We ran r2SCAN on a Se dopant on a S site (4-fold site) in BaCo2S3 (#63) (1 in 12) and found that its substitution energy is 0.4 eV.
We ran PBEsol on a neutral Ru vacancy in V6RuPd (Pm-3) (32-atom cell, from the pure elements) and found that its defect formation enthalpy ΔHf is 4.4 eV.
When a neutral missing Ti atom (next to 4 Ge and 6 Si) in Ti3TaGe2Si6 (#21) (48-atom cell) is calculated with r2SCAN, the density of electronic states g(E) within roughly 0.4 eV on either side of the Fermi level is 0.288 states/eV per atom.
We ran HISS on the (110) surface of Ir3PtGa4 (P4/mmm) (8.2 Å film) and found that its calculated energy band gap is 0.0 eV.
We ran PBEsol on a neutral missing Pt atom (site 1 of 7) in Fe3Pt13 (#38) (32-atom cell, Fe-rich) and found that its defect formation enthalpy ΔHf is 1.3 eV.
We ran r2SCAN on the (100) surface of Sr2PtZn (P21/m) (11.5 Å film) (remark: doubtful) and found that its density of electronic states g(E) within roughly 0.2 eV on either side of the Fermi level is 0.439 states/eV per atom.
We ran r2SCAN on Sr3Ti2O6 (I4/mmm) and found that its a-axis lattice constant is 3.908 Å, its c-axis lattice parameter is 20.07 Å, its theoretical density is 4.924 g/cm^3, its average nearest-neighbor distance is 2.114 Å and its minimum distance between any two atoms is 1.954 Å.
When the (110) face of Pb3Sn2Se2Te3 (#12) (8.3 Å film) is calculated with HSE06, the calculated direct band gap is 1.194 eV.
We ran r²SCAN+SOC on Au2Ag7 (#162) (remark: doubtful: it includes the strain energy of another functional's geometry) and found that its ΔHf is 0.0 eV atom⁻¹.
We ran r2SCAN on a neutral missing Mo atom in Zr2MoGe6 (#21) (36-atom cell) and found that its density of electronic states g(E) within roughly 0.4 eV on either side of the Fermi level is 0.346 states/eV per atom.
We ran HSE06 on Sc4Rh2Ga (#166) (remark: doubtful: it includes the strain energy of another functional's geometry) and found that its ΔHf is -0.9 eV atom⁻¹.
We ran PET-MAD-S 1.6 (machine-learned potential) on neutral antisite As on the Cu sublattice in Hf2CuAs4 (#115) (28-atom cell, from the pure elements) and found that its defect formation enthalpy ΔHf is 2.3 eV.